Computed values

formula, system, method, Ru-C distance (bond that the reaction breaks) [Å], Ru-C Mayer bond order (bond that the reaction breaks), H-O distance (bond that the reaction breaks) [Å], H-O Mayer bond order (bond that the reaction breaks), Ru-O distance (bond that the reaction forms) [Å], Ru-O Mayer bond order (bond that the reaction forms)
the transition state of the gas-phase protolysis Ru(C2H5)Cp(CO)2 + H2O2 → Ru(OOH)Cp(CO)2 + C2H6, "singlet path, step 1 of 2", ωB97X-D3(BJ), 2.36, 0.53, 1.39, 0.30, 2.91, 0.09